compound, space group, case, functional, remark, substitution energy E_sub [eV]
InAlP2, Pm, "Pb substituting for In (site 3 of 3), 1 in 6", LDA, doubtful: it includes the strain energy of another functional's geometry, 1.6
rock-salt ScSe, -, "point defect N_Se, 1/16 substitution", PET-OMat-S (machine-learned potential), -, -0.4
BaMoO4, C2/c, "point defect Ca_Mo, 1/4 substitution", HSE06, doubtful: it includes the strain energy of another functional's geometry, 8.3
Ta2Nb2RuCo7, C2/m, "point defect Zn_Co (site 3 of 4), 1/21 substitution", r2SCAN, doubtful, -2.9
BaPt2Ga2, I4/mmm, "La substituting for Ba, 1 in 5", r2SCAN, -, -0.8
HfZrPd2Cu2Al2, P-4m2, "point defect Zn_Al (site 1 of 2), 1/8 substitution", PET-MAD-S 1.6 (machine-learned potential), -, 0.7
Y2GaSi2, P4/mbm, "Cu substituting for Ga, 1 in 6", PBEsol, doubtful, 0.2
rock-salt GaTe, Fm-3m, "point defect Pt_Ga, 1/27 substitution", MACE-MPA-0 (machine-learned potential), -, -0.1
In8P5As3, Cm, "point defect Pb_In (site 5 of 6), 1/16 substitution", HSE06, doubtful: it includes the strain energy of another functional's geometry, 1.6
PdNiGe, P4/nmm, "point defect Ag_Ge, 1/8 substitution", HSE06, doubtful: it includes the strain energy of another functional's geometry, 2.4
alpha-Zn3V2O8, -, "point defect Re_V, 1/4 substitution", r2SCAN, doubtful, 4.9
Fe2Co3Ge, P-3m1, "point defect Ni_Fe (site 2 of 3), 1/12 substitution", r2SCAN, -, 0.6
T′-phase La2CuO4, -, "point defect Sb_Cu, 1/5 substitution", r2SCAN+D3(BJ)-ATM, -, -0.5
Ta2NbSb, P4_2/mmc, "point defect Mo_Nb, 1/8 substitution", r2SCAN, -, 0.3
SiTe2, C2/c, "point defect B_Si, 1/12 substitution", r2SCAN+D3(BJ), -, 1.6
trirutile Ta2VO6, -, "point defect C_O (site 1 of 2), 1/24 substitution", PBEsol, not the ground state, 5.4